{"formula": "Rh2SnV", "sg": "I4/mmm, No. 139", "case": "+1% equibiaxial strain in (001)", "xc": "PBEsol", "net spin moment [μB/atom]": 0.31}